DFT results

DD-PBE0 on HSE06 geometries gives a C-for-O substitution adjacent to a N-for-O substitution in orthorhombic hafnium oxide HfO2 in Pca21 (charge 0, spin 1/2, on the O site with 4 Hf at a mean 2.18 Å and the O site with 4 Hf at a mean 2.18 Å, about C1 symmetry, nucleus: Hf with 6 O at 2.07 to 2.22 Å and 1 C at 2.37 Å, 2.37 Å from the atom with the most spin) (remark: the electron may be partly the host's own) a Voronoi spin population of the atom of 0.061 electrons.

PBEsol predicts that the band of the Si-O stretch of O bonded to Hf and Si (mixed with the Hf-O stretch of O bonded to Hf and Si; one mode per cell) at the reacting site after the step O-H* + Hf(MeCp)2Me(OMe) → O-Hf(MeCp)Me(OMe)* + MeCpH on (101)-oriented alpha-cristobalite SiO2 with 4.9 Q3 Si-OH surface sites per nm² (cell area 1.6 nm²) (remark: not checked against measurements; the product may have lower forms; rough, from few k-points) has an in-plane infrared intensity Ix + Iy per cell of 190 km/mol.

transition-state theory on ωB97M-V//r²SCAN+rVV10 gives the etch step (*Si)Si(OH)3 + H2O(g) + H2O(g) → *SiH + H2O(g) + Si(OH)4(g) (H2O breaking the last Si-Si back bond, with a second H2O as the proton's relay; once the site has reacted with 2 H2O) on Si(100)-(2×1) passivated with one H per dimer atom (two per dimer) (1.18 nm² surface cell) (remark: r2SCAN+rVV10 missed its lab check on barriers; a higher saddle may lie on the way; the saddle may be that of another motion) a common logarithm of the elementary-step rate constant in s⁻¹ at 25 °C, referenced to the adsorbed state of -8.2, a common logarithm of the elementary-step rate constant in s⁻¹ at 250 °C, referenced to the adsorbed state of 0.6 and a common logarithm of the elementary-step rate constant in s⁻¹ at 600 °C, referenced to the adsorbed state of 5.2.